Calculated properties

Calculations on Pr₃HfAs₂F₇ [No. 185] with a learned potential, harmonic, on a structure that the potential relaxed and DFT didn't yield a lowest Γ-point optical phonon frequency from a machine-learned potential (negative if imaginary) of 19 cm⁻¹, a highest zone-centre mode wavenumber from an ML force field neglecting LO/TO splitting of 454 cm⁻¹, a phonon ω_min over cell-doubling q (ML potential, < 0 if imaginary) of 15 cm⁻¹, a most negative phonon frequency (MLIP, 0 if no imaginary modes) of 0 cm⁻¹, an upper limit of the phonon spectrum predicted by an ML potential of 464 cm⁻¹ and an average vibrational frequency calculated with a machine-learned force field of 220 cm⁻¹.